First-principles data

compound & system & method & remark & ¹¹⁵In C_Q [MHz] \\
\hline
a-InGaZnO4 model prepared by cooling at 270 K/ps & In atom (bonded to 5 O; 3.98 Å from the defect) at an O vacancy (charge 0; the missing O was bonded to 1 In, 1 Ga and 2 Zn; nearest metals In at 1.6 Å, Zn at 1.8 Å, Ga at 2.3 Å, Zn at 2.8 Å and Ga at 3.4 Å) & HSE06 on r2SCAN geometries & such values missed their lab check, which had only other elements; a learned potential made the glass & 246 \\